{"formula": "Ba2MgIr4Ge4", "sg": "Cmcm", "xc": "r2SCAN+rVV10", "volume [Å^3/atom]": 20.7}
{"formula": "SrSi6N8", "sg": "Imm2", "xc": "an optimally tuned hybrid (PBE-based, with a spin-orbit correction)", "calculated energy difference ΔEg between the smallest direct and fundamental band gaps using the optimally tuned (OT) hybrid [eV]": 0.42}